Computed values

compound  symmetry  theory  density of states within about 0.2 eV of the Fermi energy [states/eV per atom]  ⟨v<sub>F</sub>⟩ [10⁵ m/s]  ħω_p (directional average) [eV]  in-plane Drude plasma frequency [eV]  ħω_p,c [eV]  (ρλ)_avg over directions [10⁻¹⁶ Ω m²]
MoCuZn<sub>2</sub>  P4/mmm, tetragonal  r²SCAN  0.311  7.588  6.330  6.671  5.584  10.75